DFT results

amorphous multicomponent oxide with In, Ga and Zn cations in a mole ratio of 3:1:1, O atom (bonded to 3 In; 2.95 Å from the defect) at interstitial H (charge -1; as H on metal; nearest metals In at 1.7 Å, In at 2.1 Å, In at 3.1 Å, In at 3.5 Å and Ga at 4.0 Å) | LAK on r2SCAN geometries (remark: such values missed their lab check; a learned potential made the glass; usually not the lowest form at this charge; includes a lasting rearrangement of the glass; the sign means little, as η is near 1) | ¹⁷O C_Q: -4.24 MHz
monoclinic HfO2, point defect Mo_i, total magnetic moment 0 μB for q = +6 and 1 μB for q = +5 | HSE (remark: an unsure charge correction; such energies were too low in their lab check) | vertical emission energy for radiative capture of an electron by the defect in charge state +6: 4.49 eV
SiO2 on GaN(1-100), Si atom (bonded to 3 O at 1.59 to 1.63 Å and 1 N at 1.77 Å; 0.8 Å into the amorphous SiO2 from the interface) in a stack | HSE (remark: one small model of the interface) | ground-state IAO charge of Si: 1.72 e
In-Ga-O in the amorphous phase (In:Ga at. ratio 1:1), In atom (bonded to 5 O and 1 H; to 6 O without the defect; 2.37 Å from the defect) at an O vacancy holding one H (charge +1; as H on metal; the missing O was bonded to 4 In; nearest metals In at 2.2 Å, In at 2.3 Å, In at 2.4 Å, In at 2.5 Å and In at 3.7 Å) | r²SCAN (remark: such values missed their lab check, which had only other elements; a learned potential made the glass) | ¹¹⁵In quadrupolar coupling constant C_Q: 284 MHz | EFG asymmetry parameter η: 0.52
gas-phase reaction WF5Cl → WF4Cl + F | a collision-limit estimate on CCSD(T)//PBE0-D3(BJ) (remark: not checked against measurements) | upper limit of log10 k∞ (k∞ in s⁻¹) at 200 °C: -31.5 | upper limit of log10 k∞ (k∞ in s⁻¹) at 300 °C: -22.9 | upper limit of log10 k∞ (k∞ in s⁻¹) at 400 °C: -16.8
wet-etch step in which aqueous F⁻ breaks the Si-Ge bond of the SiGe cluster model SiH(GeH3)(OH)-GeH3, 1 M etchant, 3 more waters treated explicitly, associative channel | PBE0-D3(BJ)/SMD//B3LYP-D4 (remark: this method missed its lab check) | relative Gibbs energy of the post-reaction complex (25 °C, separated reactants as zero): -33.0 kJ/mol
CH3O on the mixed aluminum/iridium-terminated IrAl (110) surface | r2SCAN+rVV10//rev-vdW-DF2 (remark: the same calculation in rev-vdW-DF2 missed its lab check) | formation energy (gas-phase references: CH4, H2O, H2): 0.34 eV
(101)-oriented α-cristobalite SiO2 with 4.9 × 10¹⁴ surface Si-CH3 groups/cm², O atom (in CO2; bonded to C, and to Si of the surface) of reacted CO2 (turned into C2H3O2 (with CH3 from the slab, on Si)), adsorbed at an areal density of 0.61/nm² | PBEsol ΔSCF on r2SCAN+rVV10 geometries (remark: not checked against measurements; other products may be lower) | ΔE_B(O 1s) relative to C-bonded O in CO2 gas: -3.49 eV